We ran transition-state theory on rev-vdW-DF2//r2SCAN+rVV10 on MoCl5 adsorbed on a full inhibitor layer of HCOOH (bound by HCOOH + OH* → CHO2* + H2O; 4.1 per nm²), less one molecule per cell, on amorphous SiO2 with 4.1 OH per nm² (1.45 nm² cell) (remark: not checked against measurements; one patch of a glass that a learned potential made; the slab has a lower form; with estimated vibrations) and found that its activation energy for molecular desorption from the Arrhenius equation at 400 °C is 0.79 eV, its log10(k_des/s⁻¹) for molecular desorption at 250 °C is 10.4, its log10(k_des/s⁻¹) for molecular desorption at 400 °C is 12.1 and its log10(k_des/s⁻¹) for molecular desorption at 550 °C is 13.2.